DFT results

Task: estimate the HSE06 result for Ti$_{6}$Al$_{2}$C (P$\bar{6}$2m).
Answer: lowest Γ-point phonon frequency excluding acoustic modes (imaginary reported as negative) 133.1 cm-1

Q: What does PBEsol give for BaAu$_{2}$Zn$_{2}$ (I4/mmm)?
A: The lowest Γ-point phonon frequency excluding acoustic modes (imaginary reported as negative) is 51.44 cm-1.